First-principles data

| compound | symmetry | method | remark | formation energy [eV per atom] |
|---|---|---|---|---|
| monoclinic PdWS2Se2 | C2/m | HSE06 | doubtful: it includes the strain energy of another functional's geometry | -0.26 |
| tetragonal Ta2Ag3 | I4/mmm | PBEsol | - | 0.28 |
| rhombohedral K2Li2SrP2 | R-3m | PBEsol | - | -0.61 |
| trigonal Hf2ZnNi3Al2 | P3m1 | PBEsol | - | -0.58 |